crystal & space group & method & result \\
\hline
Bi3SeBr7 & P3m1, No. 156 & r2SCAN+rVV10 & hole mass (in the ab plane) 2.7 m_e; hole mass (along c) 8.1 m_e \\
ordered Rb1.5Na0.5CuCl4 & C2/m, No. 12 & r2SCAN+rVV10 & nearest neighbours (Cu–Cl) 2.16 Å; nearest neighbours (Na–Cl) 2.68 Å; nearest neighbours (Rb–Cl) 3.13 Å \\
sodium thallium rhodium oxide Na4TlRh3O8 & R-3m, No. 166 & DFT (r2SCAN) & mean Bader basin volume (Na) 7.7 Å³; mean Bader basin volume (Tl) 15.4 Å³; mean Bader basin volume (Rh) 12.6 Å³; mean Bader basin volume (O) 12.3 Å³ \\
Li4RhPdCd2 & P-4m2 & DFT (r2SCAN) & interband ε2 (0.5 eV) 38; interband ε2 (0.75 eV) 79; interband ε2 (1 eV) 42; interband ε2 (1.25 eV) 20; interband ε2 (1.5 eV) 16; interband ε2 (2 eV) 12 \\
Mg2InSn2 & P4/mbm & DFT (r2SCAN) & reflectance (450 nm) 71 %; reflectance (550 nm) 80 %; reflectance (633 nm) 82 %; reflectance (650 nm) 81 % \\
intermetallic Sc2Co3Ru & P63/mmc, No. 194 & DFT (r2SCAN) & mean spins with what they induce (Co) 1.4 μB \\
Cs2TeI & Cmcm, No. 63 & hybrid DFT (HSE06) & calculated band gap 0.00 eV \\
intermetallic Sc4ZrRh5 & P4/mmm, No. 123 & DFT (r2SCAN) & volume 16.8 Å³/atom \\
hafnium nickel silicide HfNiSi & Pnma, No. 62 & DFT (r2SCAN) & mean Bader basin volume (Hf) 13.3 Å³; mean Bader basin volume (Ni) 13.4 Å³; mean Bader basin volume (Si) 16.5 Å³ \\
scandium zirconium antimonide Sc4ZrSb5 & Immm, No. 71 & r2SCAN+rVV10 & states at the Fermi level 0.25 per eV per atom \\
C8H14O4 & P21/c, No. 14 & r2SCAN+rVV10 & energy above hull 148 meV/atom; cohesive energy 4.49 eV/atom; density 1.28 g/cm³ \\
TiMnRh4Zn2 & P4/mmm & DFT (r2SCAN) & field gradient Vzz (Ti) -0.25 ×10²¹ V/m²; field gradient's asymmetry (Ti) 0.47; quadrupole coupling size (Ti) 1.46 MHz; highest NQR line (Ti) 0.307 MHz; field gradient Vzz (Mn) -0.29 ×10²¹ V/m²; field gradient's asymmetry (Mn) 0.27 \\
Gd3BiO4I4 & Amm2, No. 38 & r2SCAN+rVV10 & hole mass (along b) 0.39 m_e; hole mass (along a) 1.0 m_e \\
uranium arsenide U2As & P21/m, No. 11 & DFT (r2SCAN) & magnetisation 0.47 T; spin polarisation at Fermi level 35 % \\
Na7O2(PO4) & Ibam & DFT (r2SCAN) & energy of formation -1.89 eV/atom \\
ordered Cs0.25Na0.75SrCl3 & Im-3, No. 204 & r2SCAN+rVV10 & field gradient's asymmetry (Sr) 0.00; quadrupole coupling size (Sr) 3.41 MHz; highest NQR line (Sr) 0.569 MHz; field gradient Vzz (Cl) -2.03 ×10²¹ V/m²; field gradient's asymmetry (Cl) 0.79; quadrupole coupling size (Cl) 4.01 MHz \\
N2SeS2O2 & C2/c & r2SCAN+rVV10 & hole mass (at 8° from [10−1]) 0.83 m_e; hole mass (at 30° from the normal to the ab plane) 1.6 m_e; hole mass (along b) 3.3 m_e \\
Ac2CdRuO6 & P21/c & DFT (r2SCAN) & magnetisation 0.16 T \\
rubidium calcium neptunium oxide Rb4CaNp3O12 & Im-3m, No. 229 & r2SCAN shifted to the HSE06 gap & onset of direct absorption at 10 per μm 4.38 eV; direct absorption at 589 nm 0.00 per μm; efficiency of an ideal solar cell 0.5 μm thick by direct absorption 0.0 % \\
sodium indium tungsten oxide NaInW2O8 & P2/c, No. 13 & DFT (r2SCAN) & mean Bader charge (Na) 0.90 e; mean Bader charge (In) 2.05 e; mean Bader charge (W) 3.10 e; mean Bader charge (O) -1.14 e \\
SrCuGaF6 & C2 & DFT (r2SCAN) & electron mass (at 18° from the normal to the bc plane) 0.56 m_e; electron mass (along b) 0.67 m_e; electron mass (at 18° from c) 0.72 m_e \\
intermetallic ZrSn2 & P6222, No. 180 & DFT (r2SCAN) & energy of formation -0.43 eV/atom \\
SrTe3O8 & C2/c, No. 15 & DFT (r2SCAN) & energy of formation -1.53 eV/atom \\
K2ZnGeF6 & R-3, No. 148 & DFT (r2SCAN) & quadrupole coupling size (Zn) 0.759 MHz; highest NQR line (Zn) 0.228 MHz; field gradient Vzz (Ge) 0.33 ×10²¹ V/m²; field gradient's asymmetry (Ge) 0.00; quadrupole coupling size (Ge) 1.58 MHz; highest NQR line (Ge) 0.264 MHz \\